First-principles data

Hf4S2Se5Te in P3m1, trigonal by HSE06+D3(BJ) (remark: doubtful: it includes the strain energy of another functional's geometry) => ΔEf -1.53 eV per atom
SbSe2 in C2/m, monoclinic, initialized in the C2 phase by PET-MAD-S 1.6 (machine-learned potential) (remark: doubtful: it includes the strain energy of another functional's geometry) => ΔEf -0.22 eV per atom
TaNi6Si in P4/mmm by LAK (remark: doubtful: it includes the strain energy of another functional's geometry) => ΔEf -0.24 eV per atom
SbOBr2I in C2/m by DFT-LDA (remark: doubtful: it includes the strain energy of another functional's geometry) => ΔEf -0.81 eV per atom
V4NbCN4 in R3m, rhombohedral by MACE-MPA-0 (machine-learned potential) => ΔEf -0.90 eV per atom
Zn3CdSn2O6 in P4mm, tetragonal by rev-vdW-DF2 => ΔEf -1.15 eV per atom
Mo2RuCo in P4/mmm by r2SCAN meta-GGA => ΔEf 0.11 eV per atom
Bi4S2TeSeCl4 in Cm, monoclinic by r²SCAN+D3(BJ) => ΔEf -0.76 eV per atom
NiSnN2 in I-42d, tetragonal by DFT (PBEsol) => ΔEf 0.34 eV per atom
In8As7Sb in R3, rhombohedral by DFT (PBEsol) => ΔEf -0.10 eV per atom
W2CoAl3 in R-3m, rhombohedral by SevenNet-0 (machine-learned potential) => ΔEf -0.29 eV per atom
Ag2SiS3 in Cc, monoclinic by PET-OMat-S+D3(BJ) (machine-learned potential) => ΔEf -0.43 eV per atom